Computed values

Compound	Space group	System	Functional	Remark	Result
OH⁻-mediated Si–O bond scission in the SiO2 model cluster Si(OSiH3)(OH)2-OSiH3 in water	-	2 further explicit waters, etchant at 1 mol/L, associative path	ωB97M-V/C-PCM//B3LYP-D4	this method missed its lab check	overall free-energy barrier ΔG‡ (25 °C, largest climb from the reactants or any earlier minimum) 50.1 kJ/mol; log10 of the Eyring rate constant per bond (s⁻¹) at 25 °C and 1 M etchant 4.0
amorphous Ga-Zn-O with Ga:Zn = 2:1	-	Ga atom (bonded to 4 O at 1.84 to 1.89 Å) (the lower in coupling of 2 such), defect-free, quenched sample 4	r²SCAN with semicore states	such values missed their lab check; a learned potential made the glass	C_Q(⁷¹Ga) 11.0 MHz
Ni-Al compound Ni2Al3	P-3m1, No. 164	interstitial carbon atom (C_i), under 1 bar each of CH4 and H2, if no compound forms	PBEsol on rescaled r²SCAN geometries	not checked against measurements	log10 of the equilibrium concentration of dissolved C in atoms per host atom at 100 °C -45.4; log10 of the equilibrium concentration of dissolved C in atoms per host atom at 400 °C -22.6; log10 of the equilibrium concentration of dissolved C in atoms per host atom at 800 °C -11.7
ZrN	Fm-3m	O migration by the interstitial mechanism, under 1 bar each of H2O and H2, as if the solution stayed dilute and no compound formed	r²SCAN+rVV10 + harmonic transition-state theory on rescaled r²SCAN geometries and vibrations	not checked against measurements	log10 P (permeability in atoms/m/s, T = 100 °C) -31.0; log10 P (permeability in atoms/m/s, T = 400 °C) -8.0; log10 P (permeability in atoms/m/s, T = 800 °C) 2.9
bilayer of GaSe-type GaInSe2 (Se-In-Ga-Se from the bottom) on GaSe-type GaInSe2 (Se-Ga-In-Se from the bottom) in AbbA CbbC stacking	-	sites lettered from the bottom, anions in capitals	rev-vdW-DF2	not checked against measurements	calculated bandgap energy 0.94 eV
complex of an O vacancy and 2 substitutional Al (replacing 2 neighboring Hf) close to the amorphous HfO2/amorphous In2O3 interface	-	2.0 Å into the amorphous HfO2 from interface 1	HSE	one site in one model; a lower state of another sort isn't counted; a lower structure may be missing; the defect moves or rebonds away from this site; a hybrid's energy for a metal is a doubtful reference; not checked against measurements	passivation reaction energy (negative if exothermic) exchanging atoms with fcc Al and hcp Hf (Fermi level at mid-gap of amorphous In2O3) 6.39 eV
3C-SiC	F-43m	W on Si's site, net spin 1 μB at charge +1 and 2 μB at charge 0	HISS	such values missed their lab check	Eem^vert (e⁻ capture, initial q = +1) 0.44 eV; vertical photoionisation energy for electron release from charge state 0 1.14 eV; vertical emission energy for radiative hole capture at charge state 0 1.61 eV; vertical photoionisation energy for hole release from charge state +1 2.32 eV
elementary step SiH3Cl* → SiH2Cl* + H* on tetragonal MoSi2(112) (Si termination) with C6H6 pre-adsorbed at 1.8 per nm²	-	1.65 nm² cell	harmonic transition-state theory on RPBE//rev-vdW-DF2	an adsorbed state may be short-lived; DFT didn't follow the whole path	log10(k_rev/s⁻¹) at 300 °C, per site at unit coverages 3.3
the reaction (MeCp)* → cyclo[C(CH2)CHCHCHCH]* + H* on Si-terminated HfSi(210) (axes b < c < a)	-	-	rev-vdW-DF2	-	C-H separation at the saddle point for the dissociating bond 1.70 angstrom; transition-state imaginary-mode wavenumber with immobile slab atoms, sign dropped 953 cm^-1; Bader charge on the adsorbate in the transition state (net) -1.04 e; ZPE(TS) − ZPE(reactant state) -0.17 eV
a free-standing (101) film of 6 cation layers cut from anatase (I41/amd) TiO2	-	2×1 cell, bare, doped with 1 Be for Ti and 1 O vacancy per 39 Å² cell, dopants in the outermost cation layer	PBEsol on r²SCAN+rVV10 geometries	not checked against measurements	solution energy (taking up wurtzite BeO and giving off rutile TiO2) 1.378 eV per Be; Δ(E_vac,near − E_vac,far) on doping (faces near to and far from the dopants) 0.12 eV
MoP	P-6m2	V migration by the vacancy mechanism, on Mo's site, paired with a vacancy of Mo	PBEsol on r²SCAN geometries	not checked against measurements	vacancy–solute binding energy, positive for attraction 0.00 eV
a-InGaZnO (In:Ga:Zn = 1:4:1)	-	O atom (bonded to 3 Ga; to 1 In and 2 Ga without the defect; 2.79 Å from the defect) at interstitial H (charge -1; as a hydroxyl; nearest metals Ga at 2.3 Å, Ga at 2.5 Å, Ga at 2.5 Å, Ga at 2.6 Å and Ga at 2.7 Å)	LAK on r²SCAN geometries	such values missed their lab check; a learned potential made the glass; it may ionize in a larger cell; metals trap two of the electrons, and in HSE06 such forms are almost never as stable as charge +1	¹⁷O quadrupole coupling C_Q (eQV_zz/h) 5.11 MHz
the reaction AlH3(N(CH3)3)* → AlH3* + N(CH3)3* on Ir(111) precovered with 2.5 Me-amd per nm²	-	1.61 nm² cell, Me-amd: N,N'-dimethylacetamidinate	harmonic transition-state theory on RPBE//rev-vdW-DF2	the barrier may be too high, as the path starts above the reactants' lowest state; may be too fast, as any rise to the separated fragments isn't counted	log10(reaction probability per collision from the gas) at 300 °C, site blocking by the layer ignored -10.1
H at the Σ3 (111)[1-10] symmetric tilt grain boundary in fcc Al	-	one solute atom per 0.83 nm²	RPBE	the same calculation in r2SCAN missed its lab check	segregation energy from interstitial solution in bulk aluminum to the energetically most favourable site (negative if bound) -0.03 eV
zinc-blende InP	F-43m	Na on In's site, charge -1, spin 1/2, about C3v symmetry, nucleus: P with 3 In at 2.50 to 2.51 Å and 1 Na at 2.66 Å, 4.55 Å from the atom with the most spin, mean of 3 alike	DD-PBE0 on HSE06 geometries	the isotropic part lacks core polarization	isotropic ³¹P hyperfine coupling constant 10.3 MHz; anisotropic part of the ³¹P hyperfine tensor, (A∥ − a_iso)/2 8.26 MHz
reaction H3PO4 + Ge(OH)2(OGeH3)2 → P(O)(OH)2(OGe(OH)2(OGeH3)) + GeH3(OH) in aqueous solution	-	undissociated molecules at 1 mol/L in pure water, no explicit solvent	ωB97M-V/C-PCM//B3LYP-D4	checked against only a few measurements	free energy of reaction ΔGr (T = 25 °C) 4.4 kJ/mol
tetragonal (P42/nmc) HfO2 with Ba on 3.12% of the cation sites and Ta on 6.25% of the cation sites	-	stress-free, one quasi-random Hf29Ta2BaO64 cell	LDA	not checked against measurements; the tetragonal cell is distorted, and is tetragonal only on average	shortest pseudocubic lattice parameter 5.049 angstrom; intermediate-length cell edge in the pseudocubic setting 5.051 angstrom; longest pseudocubic lattice constant 5.103 angstrom
amorphous Ga-Zn-O with Ga:Zn = 1:1	-	Zn atom (bonded to 4 O; 2.90 Å from the defect) at interstitial H (charge -1; as H on metal; nearest metals Zn at 1.7 Å, Ga at 1.8 Å, Zn at 2.6 Å, Ga at 2.7 Å and Zn at 2.7 Å)	r²SCAN	not checked against measurements; a learned potential made the glass; usually not the lowest form at this charge; without the cell's charged background, about 0.2 eV higher per unit of positive charge; with the core hole its sign may differ	initial-state zinc 1s core-electron binding energy minus its mean value in the film without defects -0.24 eV; initial-state contribution to the Zn 1s binding energy shift, referenced to the same atom with no defect present -0.30 eV
initially bare cubic TaN(100), then modified (added F: 5.2 per nm²)	-	recoil ejection of F from the surface, kick along the outward normal to the F atom, which has 1 F-Ta bond to the surface and is outermost, 0.77 nm² cell at 0 K	r²SCAN+rVV10 on r²SCAN geometries	not checked against measurements; r2SCAN probably overstates the slab's magnetism	neutral F removal energy at frozen geometry 6.07 eV
gas-phase reaction MoH2Cp2 + Si(CH3)(OSiH3)3 → MoH2(CH3)Cp + Si(OSiH3)3(cyclo[CHCHCHCHCH])	-	second reactant: a molecular model of a methyl; surface modeled: a low-k organosilicate	ωB97M-V//ωB97X-D3(BJ)	not checked against measurements	H(TS) − ΣH(isolated starting reactants) at 298 K for step 2 of 2 on the singlet path 297.6 kJ/mol
m-HfO2	-	calcium-niobium pair (CaHf–NbHf), charge 0, spin 1/2, about C1 symmetry, nucleus: O with 3 Hf at 2.04 to 2.19 Å, 2.79 Å from the atom with the most spin	PBEsol on HSE06 geometries	this charge is never the stable one; the sign means little, as η is near 1	oxygen-17 quadrupole coupling constant (QCC) 1.16 MHz
substitutional Sb on the S site in freestanding 1T-ZrS2 monolayer	-	-	r²SCAN+rVV10 + SOC	such values missed their lab check	charge-state transition level (+/2+) referenced to the VBM 0.56 eV; charge-state transition level (+/2+) under the CBM 0.94 eV; CTL (+2/+1) w.r.t. vacuum -6.20 eV; charge-state transition level (0/+) referenced to the VBM 0.83 eV; charge-state transition level (0/+) under the CBM 0.66 eV; CTL (+1/0) w.r.t. vacuum -5.93 eV
rupture of the silicon–carbon bond of the low-k organosilicate model compound Si(OH)3-CH3 by HF in an aqueous medium	-	4 further explicit waters, etchant at 1 mol/L, associative path	r²SCAN-D4/SMD//B3LYP-D4	this method missed its lab check	overall free-energy barrier ΔG‡ (25 °C, largest climb from the reactants or any earlier minimum) 150.8 kJ/mol; log10 of the Eyring rate constant per bond (s⁻¹) at 25 °C and 1 M etchant -13.6
Ge(111) with a monolayer of H (one on each outermost Ge atom)	-	etch step (*Ge)GeH3 + HF(g) + H2O(g) → *GeH + GeH3F(g) + H2O(g) (HF breaking the last Ge-Ge back bond, with H2O as the proton's relay), 1.25 nm² cell	HSE06-D3(BJ)//r²SCAN+rVV10	not checked against measurements	energy change on co-adsorbing the two unreacted molecules (negative means bound) -0.69 eV; reaction energy from separated reactants to separated products 0.33 eV; ΔE_rxn from isolated reactants to adsorbed products (before desorption) -0.25 eV; desorption energy E_des of both gas-phase products 0.57 eV